DFT results

- Sn4Pb2S3Se3 (10-10) [P-3m1], d_slab = 3.6 Å: GGA-PBEsol electron affinity 4.05 eV
- SnAlBaH, slab cut parallel to the (11-20) plane, ≈11-Å-thick layer with the outermost H substituted by F, indices in the ordered crystal's lattice basis: GGA-PBEsol electron affinity 3.47 eV
- SnPo (110) [F-43m], d_slab = 5.1 Å: mTASK electron affinity 3.26 eV
- LuRbO2 (11-20) [P63/mmc], d_slab = 6.8 Å: r²SCAN electron affinity 0.82 eV
- anticotunnite Li2O (001), d_slab = 8.7 Å: GGA-PBEsol electron affinity 1.09 eV
- Pb3SSe2 [P-3m1], (11-20) surface, 8.5 Å film: optB86b-vdW electron affinity 3.62 eV
- In3Ga2P5 [I-4m2], (100) surface, 8.0 Å film: sX-LDA electron affinity 4.06 eV
- MnMg2Cl6, neutral Mg antisite on the Cl site (next to 2 Mg and 1 Mn) in a sheet, 27-atom host supercell: r²SCAN (remark: doubtful) electron affinity 3.76 eV